r²SCAN gives FePd14Al (space group P4/mmm) a mean Bader basin volume V_Bader of Fe of 10.6 Å3, a mean Bader basin volume V_Bader of Pd of 15.6 Å3 and a mean Bader basin volume V_Bader of Al of 6.6 Å3.

r²SCAN predicts that TlAgCd2F8 (space group Pmmm) has a mean Bader basin volume V_Bader of Tl of 14.5 Å3, a mean Bader basin volume V_Bader of Ag of 17.9 Å3, a mean Bader basin volume V_Bader of Cd of 14.1 Å3 and a mean Bader basin volume V_Bader of F of 12.8 Å3.

r2SCAN+rVV10 gives RbAcSeS (space group R3m) a mean Bader basin volume V_Bader of Rb of 29.5 Å3, a mean Bader basin volume V_Bader of Ac of 25.5 Å3, a mean Bader basin volume V_Bader of Se of 42.0 Å3 and a mean Bader basin volume V_Bader of S of 39.1 Å3.

r²SCAN predicts that La2Pt4Ga3P (space group P-4m2) has a mean Bader basin volume V_Bader of La of 20.9 Å3, a mean Bader basin volume V_Bader of Pt of 23.1 Å3, a mean Bader basin volume V_Bader of Ga of 13.7 Å3 and a mean Bader basin volume V_Bader of P of 16.4 Å3.